Simulation summary

PET-OMat-S (machine-learned potential) predicts that Ag1 Au1 Sb2 Te2 (Cm, #8) has a volume of 29.1 Å³/atom.
DFT (r2SCAN) predicts that Sn at the Bi position in Bi2 Sr3 (P-3m1, #164) (1 in 12) (remark: doubtful: the moment doesn't fit the electron count, so bands are partly filled on this k-mesh) has a calculated widest gap near the Fermi level of 0.373 eV and a calculated gap between filled and empty levels of 0.000 eV.
B1WC predicts that Zr substituting for La in BaLa2MnS5 (I4/mcm) (1 in 8) (remark: not the ground state; doubtful) has a calculated widest gap near the Fermi level of 0.627 eV and a calculated gap between filled and empty levels of 0.627 eV.
DFT-PBEsol gives a (10-10) slab of As2 Ir1 Sc6 (P-62m, #189) (19.0 Å film) a work function of 3.11 eV.